Calculated properties

DFT (PBEsol) predicts that the (0001) Sr3MnN3 surface (P6_3/m) (10.4 Å thick film) has an average nearest-neighbor distance ⟨dNN⟩ of 2.084 Å, a separation of the film's two opposite outermost atomic planes of 7.747 Å and a shortest nearest-neighbor distance of 1.679 Å.
HISS gives Sn_Al (site 1 of 2) in D022 niobium trialuminide (I4/mmm) (substituted fraction x = 1/27) a mean density of states in a window of roughly ±0.4 eV centred on EF of 0.097 states/eV per atom.
SOGGA gives C substituting for N (next to 1 Mo and 5 Nb) in Nb3MoN4 (Amm2) (8.33% C) a mean density of states in a window of roughly ±0.4 eV centred on EF of 0.213 states/eV per atom.
HSE06 hybrid DFT predicts that Sc2InN3 (Pmmn) has a lattice parameter a of 3.220 Å, a b-axis length of 4.543 Å, a c-axis length of 9.601 Å, a ρ of 5.835 g/cm^3, an average nearest-neighbor distance ⟨dNN⟩ of 2.241 Å and a shortest nearest-neighbor distance of 2.211 Å.
DFT-LDA gives a two-dimensional (2D) nanosheet of Zr4S7Se (Cm) (1-layer-thick film) a cleavage energy Ecl of 0.3 J m⁻².
DFT-LDA gives ZrTiCo2Ni12 (I4/mmm) an aggregate shear-wave velocity VS of 3.202 km s⁻¹ and a ΘD (elastic) of 482.5 K.
r2SCAN meta-GGA predicts that Ni_Rh in A15 Cr3Rh (Pm-3n) (substituted fraction x = 1/8) has an energy of substitution of 0.0 eV.
r2SCAN meta-GGA predicts that K_Sr in SrZnF5 (C2/c) (substituted fraction x = 1/4) has an energy of substitution of 7.1 eV.
r2SCAN meta-GGA gives Mn_Lu in fergusonite lutetium tantalate (C2/c) (substituted fraction x = 1/4) (remark: doubtful) a computed widest band gap in the vicinity of the Fermi level of 1.371 eV.
DFT (PBEsol) gives NdPdPb2 (Cmcm) a magnetization M of 0.9 μB per atom.
DFT (PBEsol) predicts that the (110) Cr5Ir surface (P4/mmm) (4.0 Å thick film) (remark: doubtful) has a magnetization M of 0.2 μB per atom.
DFT (PBEsol) predicts that V_N (q = 0) (next to 1 In and 5 Sc) in YSc4In3N8 (C2/m) (supercell of 32 atoms) has a computed widest band gap in the vicinity of the Fermi level of 0.677 eV and a computed gap between the highest occupied and lowest unoccupied levels of 0.000 eV.
DFT (PBEsol) gives the (111) Ba2Sr6Au surface (Fm-3m) (21.1 Å thick film) a surface energy σ of 0.3 J m⁻².
r2SCAN0 gives ferroelectric LN (R3c) a computed widest band gap in the vicinity of the Fermi level of 6.115 eV and a computed gap between the highest occupied and lowest unoccupied levels of 6.115 eV. In experiments on it, the optical gap is 3.8 eV (single crystal, approximate, absorption edge at 330 nm).
r2SCAN-L gives Mo_W (q = 0) in TaW2MoSe8 (P-6m2) (supercell of 36 atoms) a mean density of states in a window of roughly ±0.4 eV centred on EF of 0.217 states/eV per atom.
r2SCAN+SOC gives the (11-20) surface of Sc2BiS (R-3m) (3.8 Å film) an E_vac − EF of 3.6 eV.
HSEsol gives the (100) bismuth(III) phosphate surface (Cmcm) (7.0 Å thick film) a valence band maximum below the vacuum level of 7.1 eV.
r2SCAN+rVV10 gives Co_Pt (site 2 of 4) in Zr2Pt9Sn (P4/mmm) (substituted fraction x = 1/18) a mean density of states in a window of roughly ±0.4 eV centred on EF of 0.259 states/eV per atom, a spin polarization P close to the Fermi level of -35.10 %, a total spin moment per cell of 1.284 μ_B and a largest single-site spin moment (m_max) of 1.613 μ_B.
optPBE-vdW predicts that a two-dimensional (2D) nanosheet of VTe3 (P2_1/m) (2-layer slab) has a mean density of states in a window of roughly ±0.2 eV centred on EF of 0.644 states/eV per atom, a spin polarization P close to the Fermi level of 33.02 % and a largest single-site spin moment (m_max) of 0.726 μ_B.
PET-OMat-S (machine-learned potential) predicts that Fe8Zn (I4/mmm) has an E_form of 0.0 eV/atom.
HISS gives the (10-10) In3Se surface (R-3m) (6.8 Å thick film) (remark: doubtful: it includes the strain energy of another functional's geometry) a surface energy σ of 0.3 J m⁻².
LDA+SOC predicts that LiMnPt2Sn2 (P-4m2) has a mean density of states in a window of roughly ±0.4 eV centred on EF of 0.598 states/eV per atom, a largest single-site spin moment (m_max) of 3.525 μ_B and a largest orbital moment magnitude on any atom of 0.038 μ_B.
BEEF-vdW predicts that F substituting for O (site 1 of 3) in Ca2Co3O8 (C2/m) (1 in 16) (remark: doubtful: it includes the strain energy of another functional's geometry) has an energy of substitution of -1.3 eV.
HISS gives the (110) Al2SiTe surface (I-42d) (10.5 Å thick film) (remark: doubtful: it includes the strain energy of another functional's geometry) a surface energy σ of 0.8 J m⁻².